First-principles data

r2SCANh run on α-InCuSe2, at a pressure of 1 GPa finished: calculated band gap = 0.67 eV [lab value: InCuSe2 (chalcopyrite, I-42d) at ambient pressure: band gap 1.0 eV (298 K)]
BEEF-vdW run on Sn5Ge2Pb3 (Imm2) finished: calculated band gap = 0.00 eV
HSE06 run on AuAs (#11), at the lattice parameters of AuSb finished: calculated band gap = 0.00 eV
TM run on CaZnOSe (P63mc) finished: calculated band gap = 2.28 eV